Calculated properties

fluorine incorporated in place of oxygen in an amorphous In-Ga-O network (In-to-Ga ratio of 1 to 5) (in place of an O atom that had two Ga neighbors at 1.84 and 1.87 Å and one In neighbor at 2.09 Å) was studied in HISS (remark: a learned potential made the glass; not checked against measurements; one site in one model; includes a lasting rearrangement of the glass), where its V_O filling energy per ½F$_{2}$ (charge 0 vacant, +1 occupied, ε$_{F}$ at the CBM, negative if energy is released) equals -4.18 eV and its V_O filling energy per ½F$_{2}$ (charge +2 vacant, +1 occupied, ε$_{F}$ at the CBM, negative if energy is released) equals -6.37 eV. The ledge along [1$\bar{1}$0] on the (110)-oriented surface of cubic intermetallic NiAl (space group #221) (unreconstructed single-layer step, vicinal (5 5 $\bar{1}$) surface, terrace width 14.3 Å, second most stable edge termination in PBEsol at mid-range chemical potentials, lowest-coordinated atom Ni (CN 7), deficit of 0.5 Al atoms per period relative to bulk and terraces, averaged over Ni atoms with CN 10 (cutoff 2.98 Å)) was studied in DFT-PBEsol, where its displacement u$_{⊥}$ from the bulk lattice site (normal to the vicinal plane, positive outwards) equals -0.12 Å, its average bond length change relative to bulk equals -1.6 % and its centre of the occupied d band (ε$_{d}$ − E$_{F}$) equals -1.97 eV.